AlCu2GaTe4 (I-42m)
functional: r2SCAN
hole mass (harmonic mean over directions): 0.216 m_e

Al4GaN5 (I4/m)
functional: PBEsol
long-wavelength refractive index (mean over directions): 2.369
birefringence (extraordinary less ordinary index): 0.014

KSnH (P21/m)
functional: RPA@r2SCAN
formation energy: -0.23 eV per atom

SSi2Te3 (C2)
functional: r2SCAN
computed band gap: 1.54 eV

lanthanum arsenate (I41/amd)
functional: r2SCAN
highest zone-centre vibration of the computed cell: 857.6 cm⁻¹

Ba2Sn (I4/mmm)
functional: vdW-DF2
formation energy: -0.44 eV per atom

lanthanum yttrium oxide (P3m1)
functional: sX-LDA
computed smallest direct gap: 5.728 eV

Pb3S3SeSn (R3m)
functional: r2SCAN
remark: doubtful: the cell may not be fully relaxed
computed smallest direct gap: 0.369 eV

Cd2PbS3 (P63mc)
functional: r2SCAN+rVV10
electron effective mass: 0.60 electron masses

Al2LaPt2 (I4/mmm)
functional: MS-PBEl
density of states within about 0.2 eV of the Fermi level: 0.633 states/eV per atom

Au8F6O (R-3)
functional: HSE06
remark: doubtful
computed band gap: 0.91 eV

C2Hf3Sn2Zr (P3m1)
functional: SCAN
remark: doubtful: it includes the strain energy of another functional's geometry
formation energy: -0.87 eV per atom